Simulation summary

When the surface reaction HCOOH(ads) → HCO(ads) + OH(ads) on N(CH3)2-covered Mo(110) (2.7 N(CH3)2 per nm²) (supercell area of 1.12 nm²) is calculated with r2SCAN+rVV10//rev-vdW-DF2 (remark: not checked against measurements), the ΔEr (each adsorbed species calculated separately) is -1.69 eV. We ran optB88-vdW//rev-vdW-DF2 on the reaction RhCl(PF3)2* → Rh(PF3)2* + Cl* on Rh(100) (remark: this method puts whole depositions too far uphill; a bond is so stretched that an adsorbate may be little more than its pieces; a ligand is bound by another atom than usual) and found that its ΔEr (each adsorbed species calculated separately) is -0.26 eV. When the reaction Mo(CO)5* → Mo(CO)4* + CO* on Si-terminated Mo5Si3(110) is calculated with rev-vdW-DF2 (remark: this method puts whole depositions too far uphill; a ligand is bound by another atom than usual), the ΔEr (each adsorbed species calculated separately) is -0.86 eV. When the reaction O-InMe2* → O-In(CH2)* + CH4 (hydrogen transfer between ligands; following O-H* + InMe3 → O-InMe2* + CH4; the grafted In is bonded to one O and one OH of the surface) on alpha-cristobalite SiO2 (101) surface, single silanol coverage 4.9 /nm² (1.63 nm² supercell) is calculated with ωB97M-V//r2SCAN+rVV10 (remark: not checked against measurements), the ΔE_rxn (separated products, best site found) is 2.71 eV. We ran HSE06-D3(BJ)//r2SCAN+rVV10 on the reaction Si2Cl6(g) → SiCl3* + SiCl3* (dissociative adsorption) at the two atoms of one dimer (bare Ge and bare Ge) on otherwise H-terminated Ge(001)-(2×1) (2.56 nm² supercell) (remark: not checked against measurements; other bonds change too) and found that its reaction energy relative to the separated reactants is -2.78 eV. When the reaction Hf-O + HCl → Hf-Cl + H-O of one molecule with one Hf-O bond in glassy HfAl2O5 (attack at the Hf of one HfO7 unit, on a typical 2.11 Å bond whose leaving O is linked to 2 Al and 1 Hf at 100° and 101° to it) is calculated with r2SCAN+rVV10 (remark: this method missed its lab check on reaction energies; a learned potential made the glass; other bonds change too; the search is unsure in glasses with a metal; the molecule falls apart with no barrier; the attacked bond doesn't fully break), the reaction energy ΔE referenced to the isolated molecule and the bare glass, negative if favorable is 1.79 eV. When Al(CH3)3F* → Al(CH3)3* + F* on Pt(111) is calculated with RPBE//rev-vdW-DF2 (remark: this method puts whole depositions too far uphill; a bond is so stretched that an adsorbate may be little more than its pieces), the ΔEr (each adsorbed species calculated separately) is 1.44 eV. We ran optB88-vdW//rev-vdW-DF2 on bond scission in Ta(CH3)(NH3)Cl2* to give Ta(CH3)Cl2* and NH3* on the N-terminated ε-TaN(10-11) slab (remark: this method puts whole depositions too far uphill) and found that its ΔEr (each adsorbed species calculated separately) is -0.59 eV. We ran rev-vdW-DF2//r2SCAN+rVV10 on the etch step (*Si)2SiF2 + F(g) → (*Si)SiF3 + *Si• (F• breaking the Si-Si back bond; once the site has reacted with 1 F2) on Si0.5Ge0.5(100)-(2×1), with one F on each dimer atom (at a site where one Si atom starts bonded to F at 1.59, F at 1.59, Si at 2.34, Si at 2.35 Å, 1.22 nm² cell) (remark: not checked against measurements; its electronic state is in doubt; one random arrangement of the alloy) and found that its reaction energy from the separated reactants to the product is -4.14 eV. We ran PBE0-D3(BJ) on r2SCAN+rVV10 geometries on the reaction Si-C + CH3OH → Si-OCH3 + H-C of one molecule with one Si-C bond in hydrogenated amorphous silicon carbide (SiC:H) with 42% H (modelled as Si40C44H60) (at one 1.91 Å bond picked for a low transition state, with the attacked Si bonded to 1 H and 3 C, and the leaving C to 1 H and 3 Si at angles of 101°, 103° and 131° to the bond) (remark: the same calculation in r2SCAN+rVV10 missed its lab check on reaction energies; the glass is a bond-switching model) and found that its reaction energy ΔE referenced to the isolated molecule and the bare glass, negative if favorable is -1.29 eV. When the splitting of surface-bound SiClF3 into surface-bound SiF3 and one chlorine adatom on the nickel/silicon-terminated (010) face of NiSi (b the shortest axis, c the longest) is calculated with rev-vdW-DF2 (remark: not checked against measurements), the ΔEr (each adsorbed species calculated separately) is -0.97 eV. When SiH3CH3* → SiH2CH3* + H* on I-precovered, Si-terminated NbSi2(10-12) (5.2 I/nm²) (supercell area of 1.53 nm²) is calculated with r2SCAN+rVV10//rev-vdW-DF2 (remark: not checked against measurements; the surface itself rearranges; an adsorbed state may be short-lived; the layer rearranges into a higher form than its reference, and a lower one may exist), the ΔEr (each adsorbed species calculated separately) is -0.56 eV. We ran r2SCAN+rVV10//rev-vdW-DF2 on CH3N(CH3)CH2C(CH3)O* → CH3CCH2N(CH3)CH3* + O* on the Al-terminated Ni2Al3(10-11) surface (remark: not checked against measurements) and found that its ΔEr (each adsorbed species calculated separately) is -1.47 eV. When the reaction Mo((CH3)3CNH)((CH3)3CN)N* → Mo((CH3)3CN)N* + (CH3)3CNH* on Mo/N-terminated β-Mo2N(001) is calculated with rev-vdW-DF2 (remark: this method puts whole depositions too far uphill; the program warned about an electronic state), the ΔEr (each adsorbed species calculated separately) is 0.56 eV. We ran rev-vdW-DF2//r2SCAN+rVV10 on the reaction O-H* + BCl3 → O-BCl2* + HCl (first ligand exchange) on hydroxylated wurtzite ZnO(0001) bearing 5.6 bridging OH groups per nm² (cell area 1.08 nm²) (remark: not checked against measurements; other bonds change too; the polar slab has an unscreened field) and found that its reaction energy from separated reactants to separated products is -1.34 eV, its ΔE (separated reactants → adsorbed products, before desorption) is -1.76 eV and its energy required to desorb the gaseous product is 0.42 eV. We ran rev-vdW-DF2 on the reaction Al(C2H5)2(Cp)* → Al(C2H5)2* + (Cp)* on Al/Cu-terminated η2-CuAl(001) (axes b < c < a) (remark: this method puts whole depositions too far uphill; an adsorbate's ring lies on the surface, and has nearly left its metal) and found that its ΔEr (each adsorbed species calculated separately) is -0.36 eV. We ran RPBE//rev-vdW-DF2 on CH3NH* → CH3N* + H* on Al/Ru-terminated RuAl(110) (remark: not checked against measurements) and found that its ΔEr (each adsorbed species calculated separately) is -0.57 eV. We ran HSE06-D3(BJ)//r2SCAN+rVV10 on the etch step (*Si)(*SiH)2SiH + F2(g) → (*Si)(*SiH)2SiF + HF(g) (F2 replacing H) on Si(110), with one H on each top Si atom (1.25 nm² cell) (remark: not checked against measurements; the molecule's second half may instead land elsewhere or escape) and found that its energy of the adsorbed products relative to the separated reactants is -6.75 eV and its E_des of the gaseous product is 0.10 eV. When the reaction SiH3N(CH3)2* → N(CH3)2* + SiH3* on Si/Ti-terminated Ti5Si3(0001) is calculated with optB88-vdW//rev-vdW-DF2 (remark: not checked against measurements; the program warned about an electronic state), the ΔEr (each adsorbed species calculated separately) is -0.41 eV. We ran r2SCAN+rVV10//rev-vdW-DF2 on Si3H8* → SiH3SiHSiH3* + H* on CoSi(100) (Co/Si-terminated) with 0.6 nm⁻² of preadsorbed 1,4-diisopropyl-1,4-diazabutadiene (1.56 nm² cell, iPr-dad: 1,4-diisopropyl-1,4-diazabutadiene) (remark: not checked against measurements; an adsorbate has partly split; an adsorbed state may be short-lived; it may split as it lands; the slab's lower magnetic state isn't used) and found that its ΔEr (each adsorbed species calculated separately) is -0.66 eV. We ran optB88-vdW//rev-vdW-DF2 on the reaction CH3C(CH)OH* → CH3C(CH)O* + H* on Co/Si-terminated CoSi2(110) (remark: not checked against measurements) and found that its ΔEr (each adsorbed species calculated separately) is -0.69 eV. When the ligand transfer F* + Al(C2H5)3 → C2H5* + AlF(C2H5)2, which hands C2H5 to a top Al atom (originally bonded to 6 F) on α-AlF3(01-12), six-coordinated site (1.92 nm² supercell) is calculated with RPBE//r2SCAN+rVV10 (remark: not checked against measurements; the product has a lower form), the ΔE (most strongly bound state found → separated products) is 1.67 eV. We ran rev-vdW-DF2 on r2SCAN+rVV10 geometries on the reaction Mg-O + NH3 → Mg-NH2 + H-O of one molecule with one Mg-O bond in glassy CaMgSi2O6 (at one 2.1 Å bond picked for a low transition state, with the attacked Mg bonded to 5 O, and the leaving O to 1 Si, 2 Mg and 1 Ca at angles of 94°, 96° and 163° to the bond) (remark: the same calculation in r2SCAN+rVV10 missed its lab check on reaction energies; a learned potential made the glass; other bonds change too; the search is unsure in glasses with a metal) and found that its reaction energy ΔE referenced to the isolated molecule and the bare glass, negative if favorable is 0.64 eV. When the NH2* + O* → NH* + OH* step on the (100) surface of Ir is calculated with RPBE//rev-vdW-DF2 (remark: not checked against measurements), the ΔEr (each adsorbed species calculated separately) is 0.23 eV.